Task: estimate the r²SCAN result for a Nb dopant on a Ti site (site 3 of 3) in TiWCN (space group P3, No. 143) (1 in 9).
Answer: D(E) averaged from about 0.4 eV below to about 0.4 eV above EF 0.315 states/eV per atom

Q: What does r2SCAN+SOC give for the (11-20) surface of Pt2PdGe4 (space group R-3m) (4.0 Å film) (remark: doubtful: it includes the strain energy of another functional's geometry)?
A: The surface energy σ is 0.91 J/m2.

Q: What does PET-OMat-S+D3(BJ) (machine-learned potential) give for a neutral In vacancy defect (site 4 of 4) in In₄Se₃S (space group P3m1, No. 156) (32-atom cell, from the pure elements)?
A: The formation enthalpy is 2.63 eV.

Q: What does BLYP give for O substituting for C in Zr3AlC2 MAX phase (space group P63/mmc) (6.25% O)?
A: The D(E) averaged from about 0.4 eV below to about 0.4 eV above EF is 0.315 states/eV per atom.

Q: What does HSE give for SrBiO₂Br(110) (space group P2₁/m, No. 11) (10.8 Å film)?
A: The valence band maximum below the vacuum level is 6.64 eV.

Task: estimate the r²SCAN result for CdIrSn2 (space group Cmcm).
Answer: D(E) averaged from about 0.4 eV below to about 0.4 eV above EF 0.307 states/eV per atom

Task: estimate the HSE result for Ac₄Cu₄O₄Se₃S (space group I4mm, No. 107).
Answer: calculated electronic band gap 2.52 eV

Task: estimate the PBEsol+DMFT result for Fe₃Ni₅ (space group Cmmm, No. 65).
Answer: maximum long-time d-shell magnetic moment in the paramagnetic phase 2.305 μ_B and max. d-shell μ_inst 2.614 μ_B

Task: estimate the r²SCAN result for In₂Ga₂BAs₅(100) (space group I-4m2, No. 119) (7.9 Å film).
Answer: electron affinity 4.37 eV

Q: What does rev-vdW-DF2 give for a neutral W self-interstitial in WSn₃S₅Se₃ (space group Cm, No. 8) (24-atom cell)?
A: The D(E) averaged from about 0.4 eV below to about 0.4 eV above EF is 0.315 states/eV per atom.

Task: estimate the HSE result for a neutral Au vacancy defect (12-fold site) in CaAu₁₀Cu₂ (space group P-1, No. 2) (26-atom cell, from the pure elements) (remark: doubtful: it includes the strain energy of another functional's geometry).
Answer: formation enthalpy 0.92 eV

Task: estimate the PET-OMat-S (machine-learned potential) result for a Na dopant on a Ca site in SrCaAg₃ (space group Cmcm, No. 63) (1 in 6).
Answer: energy of substitution 0.74 eV

Q: What does GGA-PBEsol give for the (101) surface of AgTaO3 (space group P4/mbm) (9.6 Å film)?
A: The electron affinity is 4.39 eV.

Q: What does r2SCAN+SOC give for Ti₂Ta(10-11) (space group P6/mmm, No. 191) (9.1 Å film) (remark: doubtful: it includes the strain energy of another functional's geometry)?
A: The surface energy σ is 2.26 J/m2.

Q: What does WC give for an As dopant on a Ge site in YCoRuGe₂ (space group I-4m2, No. 119) (25% As)?
A: The D(E) averaged from about 0.4 eV below to about 0.4 eV above EF is 0.490 states/eV per atom.

Q: What does GGA-PBEsol give for SrTiF₆(001) (space group Fm-3m, No. 225) (12.8 Å film)?
A: The electron affinity is 4.30 eV.

Q: What does HSE give for the (010) surface of Ti5FeN6 (space group C2/m) (4.5 Å film) (remark: not the ground state)?
A: The vacuum work function is 3.29 eV.

Task: estimate the r2SCAN+D3(BJ) result for the (001) surface of HfMoGe (space group Pnma) (4.1 Å film).
Answer: vacuum work function 4.44 eV

Task: estimate the r²SCAN result for a neutral Pt vacancy defect (site 6 of 7) in Pt₁₃Ag₃ (space group Amm2, No. 38) (32-atom cell).
Answer: D(E) averaged from about 0.4 eV below to about 0.4 eV above EF 1.144 states/eV per atom

Q: What does LDA give for the (100) surface of Pb3O4 (space group Pbam) (6.8 Å film)?
A: The calculated smallest direct gap is 1.908 eV.

Q: What does MS-PBEl give for a neutral O vacancy defect (4-fold site) in BaTa₂O₆ (space group P4/mmm, No. 123) (36-atom cell) (remark: doubtful: the moment doesn't fit the electron count, so bands are partly filled on this k-mesh)?
A: The total magnetization of the cell is 1.481 μ_B and the largest local spin magnetic moment μ_spin is 0.244 μ_B.

Task: estimate the r2SCAN+SOC result for a neutral Ag vacancy defect (site 3 of 3) in Pt₂Ag₃ (space group P2/m, No. 10) (30-atom cell).
Answer: D(E) averaged from about 0.4 eV below to about 0.4 eV above EF 0.505 states/eV per atom

Task: estimate the HSE03 result for an Ag dopant on a Ge site in L12 Fe₃Ge (25% Ag).
Answer: D(E) averaged from about 0.4 eV below to about 0.4 eV above EF 0.606 states/eV per atom, spin polarisation of the electronic states near the Fermi level -54.64 %, total magnetization of the cell 34.68 μ_B and largest local spin magnetic moment μ_spin 3.062 μ_B

Q: What does r²SCAN give for WRh₃ (space group Pm-3m, No. 221)?
A: The lattice parameter a is 3.833 Å, the ρ is 14.52 g cm⁻³, the nearest-neighbor distance averaged over all atoms is 2.711 Å and the shortest interatomic distance is 2.711 Å.

Task: estimate the GGA-PBEsol result for LaFeIrSi2 (space group I-4m2).
Answer: volume per atom 16.6 A^3/atom

Task: estimate the HSE result for a neutral Hf vacancy defect (17-fold site) in Hf₅Ge₃N (space group P6₃/mcm, No. 193) (36-atom cell, from the pure elements) (remark: doubtful: it includes the strain energy of another functional's geometry).
Answer: formation enthalpy 3.75 eV

Q: What does HSE give for a neutral Cl vacancy in Cs2PbCl2At2 (space group I4/mmm) (35-atom cell, from the pure elements) (remark: doubtful: it includes the strain energy of another functional's geometry)?
A: The formation enthalpy is 3.34 eV.

Task: estimate the GGA-PBEsol result for TaCrN(10-10) (space group P31m, No. 157) (8.7 Å film).
Answer: magnetization M 0.11 Bohr magnetons per atom

Task: estimate the r²SCAN result for YScPd (space group P31m).
Answer: D(E) averaged from about 0.4 eV below to about 0.4 eV above EF 1.008 states/eV per atom

Q: What does GGA-PBEsol give for a (110) thin film of Au₃In₃Sn₂ (about 10 Å thick ({110} on the underlying tetragonal axes), with Ag for the outermost In)?
A: The vacuum work function is 4.40 eV.

Task: estimate the DSH result for a neutral interstitial H atom in TlCdSbCl₆ (space group P312, No. 149) (27-atom cell).
Answer: calculated occupied-unoccupied gap 3.077 eV, total magnetization of the cell 1 μ_B and largest local spin magnetic moment μ_spin 0.627 μ_B

Task: estimate the rev-vdW-DF2 result for a nanosheet of TiS₂ (space group R3m, No. 160) (1 layer).
Answer: energy of cleavage 0.36 J/m2